- Ti$_{2}$Nb$_{2}$MoN$_{5}$ (#8): PET-OMAD-S (machine-learned potential) bulk modulus B$_{0}$ 282 GPa
- wurtzite MgTe (P63mc), +2.4% uniaxial strain along [0001]: DFT-PBE frequency of the lowest Γ-point optical mode (negative values denote imaginary frequencies) 40.38 1/cm, mean electronic dielectric constant ε$_{∞}$ 5.547, static refractive index n(0) averaged over directions 2.355, Δn (n$_{e}$ − n$_{o}$) 0.030
- HfVAlC (#164), P$\bar{3}$m1 configuration, 25% heteroatomic pairs: DFT-PBE volume 14.4 Å³ per atom
- TaRuN2 (P3m1): DFT (LDA) E$_{f}$ -0.75 eV/atom